Calculated properties

1. I4/mcm Hf2Si(101) on Pm-3m MgAg(100), fit 3: r²SCAN+rVV10 interface separation energy 2.71 J m⁻², shortest nearest-neighbour distance across the interface 2.44 Å, work function of the film minus that of the substrate -0.727 eV
2. Zr₃Al₃C₅(0001) (P6₃/mmc) on W(111) (Im3̄m): r²SCAN+rVV10 interface separation energy 3.37 J m⁻², shortest nearest-neighbour distance across the interface 2.15 Å, work function of the film minus that of the substrate -1.48 eV
3. Cu(111) on TaN-ended TaN(0001) (ε-TaN structure): r²SCAN+rVV10 work of interfacial separation per unit area 2.08 J m⁻², W_adh (upper limit 2 × metal surface energy) 2.08 J m⁻², contact angle 83.1 degrees, separation between the metal and substrate slabs 2.02 Å
4. K₂SnCl₆(110) (Fm3̄m) on InP(110) (F4̄3m): r²SCAN+rVV10 interface separation energy 0.384 J m⁻², shortest nearest-neighbour distance across the interface 2.11 Å, interfacial dipole 0.127 eV
5. I4/mmm In(101) on P42/mnm MoO2(101): r²SCAN+rVV10 interface separation energy 1.09 J m⁻², shortest nearest-neighbour distance across the interface 2.43 Å
6. Ti₂AlN(0001) (P6₃/mmc) on CaCd₂P₂(0001) (P3̄m1): r²SCAN+rVV10 (remark: this method failed a lab check: work of separation) interface separation energy 2.59 J m⁻²
7. P63/mmc InSe(0001) on P63mc CdS(10-10): r²SCAN+rVV10 interface separation energy 0.332 J m⁻², shortest nearest-neighbour distance across the interface 3.04 Å, interfacial dipole -0.693 eV
8. MgAs₄(101) (P4₁2₁2) on ZnO(112̄0) (P6₃mc), coincidence cell 2: r²SCAN+rVV10 interface separation energy 1.04 J m⁻², shortest nearest-neighbour distance across the interface 1.90 Å, interfacial dipole -0.425 eV